Computed values

formula	symmetry	theory	average Ca-site bond length (6 nearest neighbors) [Å]
Ca6SeSTe4	C2/m	r²SCAN	3.099